First-principles data

Formula  Symmetry  Functional  Result
Cs2Ba2NpO6  C2/m  r2SCAN  splitting between the top valence band and the next same-spin band 0.83 eV; ΔE to VB top of opposite spin 0.80 eV
EuBrCl  Pnma  r²SCAN+rVV10  absolute difference between majority- and minority-spin VBM energies 3.46 eV; spin splitting between the conduction band edges 0.47 eV
V₃LiO₃F₇  P1  r²SCAN+U  nearest-neighbour V–O distance 1.61 angstrom; nearest-neighbour V–F distance 1.81 angstrom; nearest-neighbour Li–F distance 1.83 angstrom
Ga₄AuPtSr₂  Amm2  r2SCAN  volume-normalized absorption cross section of a small nanosphere in water (400–700 nm) 21 μm²/μm³; volume-normalized absorption cross section of a small nanosphere in water (700–1350 nm) 5.8 μm²/μm³
SnAlY₂C  P4/mmm  r2SCAN  Fermi-level density of states 0.49 per eV per atom
Co₁₀Ge₃O₁₆  R-3m  r²SCAN+U  Bader volume averaged over Co sites 8.9 Å3; Bader volume averaged over Ge sites 7.3 Å3; Bader volume averaged over O sites 11.7 Å3
C₈H₇O₂RbTe  P2₁/c  r²SCAN+rVV10 shifted to the HSE06 gap  long-wavelength limit of the optical refractive index n∞ 1.90; ion-clamped dielectric constant 3.60; optical constant n at 589 nm 2.01; long-wavelength Δn 0.297; refractive-index anisotropy at 589 nm 0.409; direct absorption edge (α = 1 μm⁻¹) 2.75 eV
Ag₄YSr₃  P4/mmm  r2SCAN  4d orbital population per Y atom (occupied states) 2.2; occupied Y 4d band centre relative to EF -1.82 eV; 4d orbital population per Ag atom (occupied states) 9.9; occupied Ag 4d band centre relative to EF -5.02 eV
LiXe₃F₁₂As  P2₁  r²SCAN with spin–orbit coupling  spin-orbit-induced spin splitting in the valence band 34 meV; valence-band spin-splitting constant 0.15 eV Å; SOC-induced conduction-band spin splitting 0.00 meV; coefficient α of the linear-in-k spin splitting in the conduction band 0.07 eV Å
InCu₃Ba₂  Fmmm  r2SCAN  μ_0M_s 0.020 T; spin polarization at the Fermi level -10 %
BiSn₃Mg₄Sr₂  P-4m2  r2SCAN  Bader volume averaged over Sr sites 23.0 Å3; Bader volume averaged over Mg sites 8.3 Å3; Bader volume averaged over Sn sites 54.5 Å3; Bader volume averaged over Bi sites 44.8 Å3
Ir₃ZrY₂  P6₃/mmc  r2SCAN  imaginary part of the dielectric constant due to interband transitions at 3 eV 14; imaginary part of the dielectric constant due to interband transitions at 5 eV 10
RuHgCsCl₆  P312  r²SCAN+rVV10  splitting between the top valence band and the next same-spin band 0.06 eV
Mg2RuGa6  P-3m1  r2SCAN  nearest-neighbour Ru–Ga distance 2.57 angstrom; nearest-neighbour Mg–Ga distance 2.91 angstrom
AlLaCaO₄  I4mm  r2SCAN  m* of holes parallel to the (001) plane 1.0 m₀
CaPdAl2  Cmcm  r2SCAN  K0 60 GPa
BaEu₂P₂O₈  R-3m  r2SCAN  energy above hull (E_hull) 23 meV per atom; cohesive energy 5.86 eV per atom; ρ_calc 6.07 g/cm3
RhCo₂Sc₅  I4/mcm  r2SCAN  Fermi-level density of states 0.70 per eV per atom
CaZr(AsO4)2  C2/m  r²SCAN shifted to the HSE06 gap  refractive index along the b axis at 589 nm 1.76; RI at 589 nm (vibration direction 13° from a) 1.79; RI at 589 nm (13° from the c axis) 1.80
AuPd₂RhMg₄  R-3m  r2SCAN  Bader volume averaged over Mg sites 5.4 Å3; Bader volume averaged over Rh sites 26.8 Å3; Bader volume averaged over Pd sites 24.7 Å3; Bader volume averaged over Au sites 28.5 Å3
CaBa₂B₂S₆  C2/m  r2SCAN  C44 7.1 GPa; C55 18.7 GPa; C66 25.0 GPa; C15 10.0 GPa; C25 -2.5 GPa; C35 -3.5 GPa
Al₃IrMg₃Si₂  P-62m  r2SCAN  shear modulus G 39.8 GPa; E-modulus 105 GPa; Poisson's ratio ν 0.32; ρ_calc 4.36 g/cm3; bulk modulus −V(∂P/∂V) 94.4 GPa; universal anisotropy index A^U 0.20
Cr₃Hf₂Si  P6₃/mmc  r2SCAN  DOS at the Fermi level (SOC included) 0.80 per eV per atom; cohesion energy calculated with SO coupling 4.75 eV per atom
RhNb3Te6  P6322  r2SCAN  bare plasma frequency ωpl 1.10 eV; root-mean-square Fermi velocity 1.31 ×10⁵ m/s; resistivity–mean free path product (ρλ) 60.5 ×10⁻¹⁶ Ω m²; plasma frequency along the direction where it is lowest 1.01 eV; ħω_p (max) 1.26 eV; best-axis ρλ 52.0 ×10⁻¹⁶ Ω m²
InRu₂Zr₃  P4/mmm  r2SCAN  CIE L* 80; CIELAB a* (+ red, − green) -1; b* 5; C*ab 5
chromium(III) metaphosphate (CrP₃O₉)  P2₁/c  r²SCAN+U  C11 156 GPa; C12 21.3 GPa; C13 25.8 GPa; C22 98.2 GPa; C23 19.6 GPa; C33 122 GPa
Sn₂PtPdZr₂  Pm  r2SCAN  calculated E_gap 0.74 eV
PtAgF₅  C2/c  r2SCAN  C44 10.7 GPa; C55 27.7 GPa; C66 8.4 GPa; C15 2.1 GPa; C25 -3.3 GPa; C35 5.6 GPa
C₇H₁₄ClNO₆  P-1  r²SCAN+rVV10  B/G 2.48; longitudinal speed of sound 3.72 km/s; sound velocity vT (shear mode) 1.91 km/s; average sound velocity 2.13 km/s; Debye temperature θD 306 K; theoretical minimum κL 0.97 W/(m K)
Sn₃In  P2₁/m  r2SCAN  volume-normalized absorption cross section of a small nanosphere in water (400–700 nm) 6.1 μm²/μm³; volume-normalized absorption cross section of a small nanosphere in water (700–1350 nm) 1.8 μm²/μm³
orthorhombic barium disilicate  -  r2SCAN  K0 38 GPa
HfCuLi₂O₄  I-4m2  r²SCAN shifted to the HSE06 gap  ordinary index no at 589 nm (E ⊥ c) 2.45; real part of the refractive index for E ∥ c at 589 nm 1.94